{"formula": "MnTeSe₄", "sg": "C2/m", "xc": "r2SCAN+rVV10", "per-axis rms displacement of Mn atoms from equilibrium at 298 K [angstrom]": 0.108, "per-axis rms displacement of Te atoms from equilibrium at 298 K [angstrom]": 0.115, "per-axis rms displacement of Se atoms from equilibrium at 298 K [angstrom]": 0.117}
{"formula": "RbAuO", "sg": "I4/mmm", "xc": "r²SCAN", "per-axis rms displacement of Rb atoms from equilibrium at 298 K [angstrom]": 0.138, "per-axis rms displacement of Au atoms from equilibrium at 298 K [angstrom]": 0.119, "per-axis rms displacement of O atoms from equilibrium at 298 K [angstrom]": 0.130}
{"formula": "Co2Al9", "sg": "P21/c", "xc": "r²SCAN", "per-axis rms displacement of Co atoms from equilibrium at 298 K [angstrom]": 0.061, "per-axis rms displacement of Al atoms from equilibrium at 298 K [angstrom]": 0.084}
{"formula": "Li₄P₂O₇", "sg": "P1̄", "xc": "r²SCAN", "per-axis rms displacement of Li atoms from equilibrium at 298 K [angstrom]": 0.116, "per-axis rms displacement of P atoms from equilibrium at 298 K [angstrom]": 0.079, "per-axis rms displacement of O atoms from equilibrium at 298 K [angstrom]": 0.101}
{"formula": "Mg2ZnO3", "sg": "Cmc21", "xc": "r²SCAN", "per-axis rms displacement of Mg atoms from equilibrium at 298 K [angstrom]": 0.078, "per-axis rms displacement of Zn atoms from equilibrium at 298 K [angstrom]": 0.080, "per-axis rms displacement of O atoms from equilibrium at 298 K [angstrom]": 0.079}
{"formula": "Sr5Se4S", "sg": "I4/mmm", "xc": "r2SCAN+rVV10", "per-axis rms displacement of Sr atoms from equilibrium at 298 K [angstrom]": 0.095, "per-axis rms displacement of Se atoms from equilibrium at 298 K [angstrom]": 0.093, "per-axis rms displacement of S atoms from equilibrium at 298 K [angstrom]": 0.098}
{"formula": "Sr2AgF6", "sg": "Cmce", "xc": "r²SCAN", "per-axis rms displacement of Ag atoms from equilibrium at 298 K [angstrom]": 0.097, "per-axis rms displacement of Sr atoms from equilibrium at 298 K [angstrom]": 0.087, "per-axis rms displacement of F atoms from equilibrium at 298 K [angstrom]": 0.120}
{"formula": "Ge(PO₄)F", "sg": "Pnma", "xc": "r²SCAN", "per-axis rms displacement of Ge atoms from equilibrium at 298 K [angstrom]": 0.061, "per-axis rms displacement of P atoms from equilibrium at 298 K [angstrom]": 0.060, "per-axis rms displacement of O atoms from equilibrium at 298 K [angstrom]": 0.087, "per-axis rms displacement of F atoms from equilibrium at 298 K [angstrom]": 0.089}